* V₂Mo₃(101̄1) slab (#166), 10.8 Å thick: PET-OMAD-S (machine-learned potential) surface energy 3.3 J/m2
* Ir₂ZnAl(110) slab (#225), 12.7 Å thick: HISS+SOC (remark: doubtful: it includes the strain energy of another functional's geometry) surface energy 2.5 J/m2
* ZrNi₂Cu(100) slab (#139), 5.7 Å thick: BEEF-vdW (remark: doubtful: it includes the strain energy of another functional's geometry) surface energy 1.9 J/m2
* ordered Sn₀.₅Ge₀.₅Se₀.₅Te₀.₅(010) slab (#160), 10.4 Å thick: HSE06 (remark: doubtful: it includes the strain energy of another functional's geometry) surface energy 0.3 J/m2
* strontium orthosilicate(001) slab (#70), 12.9 Å thick: SevenNet-l3i5 (machine-learned potential) surface energy 0.7 J/m2
* Hg2ZnTe3 (I-4m2), (100) surface, 9.0 Å film: r2SCAN+D3(BJ) surface energy 0.3 J/m2
* La₄Sc(101) slab (#139), 7.2 Å thick: PBEsol surface energy 1.0 J/m2
* Cr₂Al₃(001) slab (#213), 9.7 Å thick: PBEsol (remark: doubtful) surface energy 2.0 J/m2